Calculated properties

We ran VASP (PBEsol, Makov-Payne) on fourfold-coordinated vacancy adjacent to Sc in HfO2 at Δμ(O) = −3 eV and found that its first-electron trap depth is 1.47 eV, its first-electron relaxation energy is 1.07 eV and its U (correlation energy) is 0.408 eV.